vapor-phase protolysis Rh(hfac)(CO)2 + CH3OH -> Rh(CH3O)(CO)2 + Hhfac, Hhfac: hexafluoroacetylacetone (enol), hfac: hexafluoroacetylacetonate | ωB97X-D3(BJ) | Rh-O distance (new bond in the first product) 1.88 Å | Rh-O Mayer bond order (new bond in the first product) 0.69 | Hirshfeld charge on the Rh in the first product 0.31 e | H-O distance (new bond in the second product) 0.99 Å | H-O Mayer bond order (new bond in the second product) 0.88
Si–N bond cleavage in Si(NH2)2(OH)-NH2 (a silicon nitride cluster model) by HF2⁻ with NH4⁺ in aqueous solution, reactants plus 3 explicit H2O, preformed etchant complex conc. 1 M, associative mechanism | PBE0-D3(BJ)/SMD//B3LYP-D4 (remark: this method missed its lab check; ωB97M-V's Si-N barriers are far below those from measured etch rates) | Gibbs energy barrier at 25 °C (largest rise from the reactants or any minimum reached first, even off the path) 27.1 kJ/mol | log10 of the Eyring rate per bond in s⁻¹ (25 °C, 1 mol/L of preassociated etchant) 8.0
amorphous mixed oxide of indium, gallium and zinc in the atomic proportions 1:3:2, O atom (bonded to 1 In, 1 Ga and 2 Zn; 3.10 Å from the defect) at interstitial H (charge -1; as a hydroxyl; nearest metals Zn at 2.6 Å, Zn at 2.7 Å, Ga at 2.7 Å, In at 2.8 Å and Ga at 2.9 Å) | r²SCAN (remark: not checked against measurements; a learned potential made the glass; metals trap two of the electrons, and in HSE06 such forms are almost never as stable as charge +1; without the cell's charged background, about 0.2 eV higher per unit of positive charge; with the core hole its sign may differ) | initial-state O 1s binding-energy shift (relative to its element's mean in the defect-free film) -0.06 eV | initial-state O 1s binding-energy shift (relative to the same atom without the defect) -0.02 eV
Sb_Si at the coincidence-site-lattice interface between Si-terminated CoSi2(111) and bcc Ta(110), in place of silicon at 2.5 Å from the interface, solute coverage of one atom per 1.22 nm², 5 surface cells matched to 8, twisted by 24.7°, tantalum under 0.5% and -1.5% strain | r²SCAN (remark: not checked against measurements; an idealized interface, with no sites tried inside the Ta) | segregation energy from a substitutional site in bulk CoSi2 (negative if bound) 0.12 eV
amorphous SiO2 with a free OH density of 1.4 nm⁻², etch step (*O)Si(OH)3 + H2O(g) + H2O(g) → *OH + H2O(g) + Si(OH)4(g) (H2O breaking the last Si-O back bond, with a second H2O as the proton's relay; once the site has reacted with 2 H2O), Si site with initial Si-O bond lengths of 1.62, 1.62, 1.63 and 1.64 Å, cleavage of the 1.64 Å bond, 1.45 nm² surface cell | transition-state theory on HSE06-D3(BJ)//r2SCAN+rVV10 with a CCSD(T) cluster correction (remark: r2SCAN+rVV10 missed its lab check on barriers; a higher saddle may lie on the way; one patch of a glass that a learned potential made; one site of one small amorphous model; the products lie above the transition state; the surface is metastable, as it has a lower form) | log10 of the rate constant of crossing the barrier in s⁻¹ (from the adsorbed state, 25 °C) -8.7 | log10 of the rate constant of crossing the barrier in s⁻¹ (from the adsorbed state, 250 °C) 0.1 | log10 of the rate constant of crossing the barrier in s⁻¹ (from the adsorbed state, 600 °C) 4.7
gaseous SOCl, name: chlorooxosulfur | binary-encounter-Bethe (BEB) theory on G0W0 levels//ωB97X-D3(BJ) (remark: not checked against measurements) | total electron-impact ionization cross section at 70 eV 7.89 Å² | total electron-impact ionization cross section at 100 eV 7.75 Å² | total electron-impact ionization cross section at 200 eV 6.21 Å² | total electron-impact ionization cross section at 500 eV 3.66 Å² | total electron-impact ionization cross section at 1000 eV 2.22 Å²
fluorinated m-HfO2(-111) slab with F coverage of 18.3 nm⁻², recoil ejection of HfF from the surface, outward normal recoil direction for the entire HfF unit, held by 3 Hf-O and 4 Hf-F bonds to the surface, Hf 1.78 Å below the uppermost atom, 1.31 nm² slab at 0 K | HSE06 on r2SCAN geometries (remark: not checked against measurements) | frozen-atom removal energy (to take neutral HfF far away with every atom frozen) 20.13 eV
bare RuO2(110), ordered monolayer of the amine C6H7N (R-NH2 → RNH2*, R = phenyl), 2.55 molecules per nm², 1 per cell | rev-vdW-DF2 (remark: not checked against measurements; r2SCAN+rVV10's magnetism here may be an artefact; without spin, though the layer may be magnetic) | reaction energy per molecule (from the uncoated surface and the gas, negative if favourable) -2.30 eV | reaction energy per area (from the uncoated surface and the gas, negative if favourable) -5.9 eV/nm²